Calculations on Ca1 O6 Te1 Ti1 (space group P312) with r2SCAN yield an O 2p electron count per atom (filled states) of 5.0 and a normalized first moment of the occupied O 2p projected density of states about the VBM of -1.91 eV.